r²SCAN predicts that the (100) surface of Pt8Ag (I4/mmm) (5.0 Å film) has a theoretical band-gap energy of 0.00 eV.
HLE16 gives orthorhombic Na5LiBi2O8 (Cmmm) an absorption edge at α = 10 μm⁻¹ of 1.869 eV, a reflectance at 589 nm of 18.69 %, a real refractive index (589 nm) of 2.262, a 589 nm extinction coefficient of 0.698, a real refractive index (193 nm) of 1.504 and a 193 nm extinction coefficient of 0.483.
HSE06+D3(BJ) gives monoclinic NbVS4 (C2/m) (remark: doubtful: it includes the strain energy of another functional's geometry) a mixing energy relative to NbS2 and VS2 in the P63/mmc structure of -15.44 meV atom⁻¹.
r²SCAN+SOC predicts that a neutral Cu vacancy (next to 4 Ag and 8 Cu) in PtAgCu6 (P4/mmm) (32-atom cell) has a density of states N(E) averaged over approximately E_F ± 0.4 eV of 0.293 states/eV per atom.